olivine-type beryllium aluminate was studied in HSE06, where its computed band gap equals 8.34 eV. Experiment gives BeAl2O4 (Pnma) a band gap of 9.0 eV (chrysoberyl, single crystal).